First-principles data

compound  space group  theory  bulk modulus B0 [GPa]
orthorhombic AgZnGaSe3  C222, no. 21  r2SCAN+rVV10  63